First-principles data

- intermetallic Ta3NbIr5 (Imm2, #44): LDA (remark: doubtful: it includes the strain energy of another functional's geometry) energy of mixing from Ta4Ir5 and Nb4Ir5 in the I4/mmm structure 0.538 meV/atom
- TaNb3Ir5 (Imm2): TM (remark: doubtful: it includes the strain energy of another functional's geometry) energy of mixing from Ta4Ir5 and Nb4Ir5 in the I4/mmm structure 0.741 meV/atom